## (10-10)-oriented 2H-aluminum nitride surface, thickness t = 5.4 Å
HSEsol results
IP: 6.56 eV
experimental value: AlN (P63mc): ionisation energy = 9.5 eV (air-exposed epitaxial film, unchanged after sputter and anneal, synchrotron ARUPS)

## (010)-oriented AlGa2NAs2 surface (space group Imm2, No. 44), thickness t = 7.7 Å
PBE+D3 results
conduction band minimum below the vacuum level: 4.25 eV

## B2 RhAl (space group Pm-3m), (110) surface, 8.5 Å film
optB86b-vdW results
remark: doubtful: it includes the strain energy of another functional's geometry
surface formation energy: 2.15 J/m²

## MoWSi4 (space group Cmmm, No. 65), neutral Mo-site vacancy, simulation box of 36 atoms
DFT (PBEsol) results
average outward movement of the atoms coordinating the defect site: -0.042 Å
maximum host-atom displacement: 0.075 Å

## (010)-oriented Bi2Li surface (space group Cmcm, No. 63), thickness t = 15.3 Å
DFT (PBEsol) results
⟨dNN⟩: 3.128 Å
separation of the film's two opposite outermost atomic planes: 13.06 Å
minimum nearest-neighbour distance: 3.094 Å

## aluminium tantalate (space group I4_1md, No. 109)
HSE06@PBE results
calculated band gap: 4.60 eV

## vacancy-ordered double perovskite K2PtBr6 (space group Fm-3m), Se substituting for Br, 1 in 24
revTPSS results
calculated widest band gap in the vicinity of the Fermi level: 0.209 eV
calculated E_gap (HOMO-LUMO): 0.000 eV

## Ge3Si3N8 (space group P-6, No. 174), substitutional Ga on the Ge site, sublattice concentration 1/6
DFT (PBE) results
calculated widest band gap in the vicinity of the Fermi level: 3.245 eV
calculated E_gap (HOMO-LUMO): 0.000 eV

## (010)-oriented hafnium titanate surface (space group Pc, No. 7), thickness t = 9.4 Å
DFT (PBEsol) results
surface formation energy: 1.05 J/m²

## Ta2LiNaO6 (space group R3, No. 146)
DFT (PBEsol) results
elastic modulus C44: 21.86 GPa
highest Γ-point phonon frequency of the simulation cell: 783.5 cm-1
Poisson's ratio νH in the Hill approximation: 0.303
polycrystalline longitudinal sound velocity: 4.488 km s⁻¹
polycrystalline transverse sound velocity: 2.388 km s⁻¹
θD from elastic constants: 347.1 K

## Fe2PtNi (space group Pmmm), (110) surface, 8.6 Å film
WC results
E_vac − EF: 4.83 eV

## MnP-type platinum monogermanide (space group Pnma, No. 62)
DFT (PBE) results
electronic DOS in a window of about ±0.4 eV centered on the Fermi energy: 0.267 states/eV per atom

## NiAs-type SnCu (space group P63/mmc), (10-10) surface, 14.1 Å film
PBE+D3(BJ) results
remark: doubtful: it includes the strain energy of another functional's geometry
surface formation energy: 1.29 J/m²

## CoNiSi4 (space group Fddd), neutral O interstitial, 24-atom cell, from the pure elements
DFT (PBE) results
remark: doubtful
formation enthalpy: -0.52 eV

## Pt (space group Fm-3m), (001) surface, 17.9 Å film
MEAM (force field) results
surface formation energy: 2.27 J/m²
experimental value: Pt (Fm-3m): mean surface energy = 2.28 J/m² (at the melting point)

## yttrium mononitride, (001)-oriented film, approximately 12 Å thick, with Sc on the outermost Y sites
DFT-LDA results
E_vac − EF: 4.55 eV